DFT results

| compound | space group | theory | result |
|---|---|---|---|
| Pt2NiZnO6 | Cmmm | r2SCAN+U | 2p orbital population per O atom (occupied states) 5.0; DOS-weighted average of E − E_VBM over occupied O 2p states -4.65 eV |
| Ag2TeI8 | C2/m | r2SCAN+rVV10 | 4d orbital population per Ag atom (occupied states) 9.9; DOS-weighted average of E − E_VBM over occupied Ag 4d states -3.16 eV; 5s orbital population per Te atom (occupied states) 2.0; DOS-weighted average of E − E_VBM over occupied Te 5s states -11.75 eV; 5p orbital population per Te atom (occupied states) 3.2; 5p orbital population per I atom (occupied states) 5.2 |
| Ca5Rh | Pnma | DFT-r2SCAN | 4d orbital population per Rh atom (occupied states) 9.1; centre of gravity of the occupied Rh 4d states with respect to the Fermi energy -1.89 eV |
| In3Cu3SiSe8 | P-4 | r2SCAN+rVV10 | 4p orbital population per Se atom (occupied states) 4.6; DOS-weighted average of E − E_VBM over occupied Se 4p states -3.47 eV |
| Mg(HF)2(AsF6)2 | P-1 | r2SCAN+rVV10 | 2p orbital population per F atom (occupied states) 5.6; DOS-weighted average of E − E_VBM over occupied F 2p states -1.89 eV |
| Eu2BaSi3O10 | P2_1/m | DFT-r2SCAN | 5p orbital population per Ba atom (occupied states) 5.9; DOS-weighted average of E − E_VBM over occupied Ba 5p states -10.76 eV; 5d orbital population per Eu atom (occupied states) 1.1; DOS-weighted average of E − E_VBM over occupied Eu 5d states -3.20 eV; 4f orbital population per Eu atom (occupied states) 6.2; DOS-weighted average of E − E_VBM over occupied Eu 4f states -0.91 eV |
| PuPaTl2Se4 | P2/m | r2SCAN+rVV10 | 6d orbital population per Pu atom (occupied states) 1.9; 5f orbital population per Pu atom (occupied states) 5.5; centre of gravity of the occupied Pu 5f states with respect to the Fermi energy -0.94 eV; 4p orbital population per Se atom (occupied states) 4.4; centre of gravity of the occupied Se 4p states with respect to the Fermi energy -3.67 eV |
| VTaC2 | R-3m | DFT-r2SCAN | 5d orbital population per Ta atom (occupied states) 3.7; 3d orbital population per V atom (occupied states) 3.7; centre of gravity of the occupied V 3d states with respect to the Fermi energy -3.35 eV; 2p orbital population per C atom (occupied states) 3.4; centre of gravity of the occupied C 2p states with respect to the Fermi energy -4.58 eV |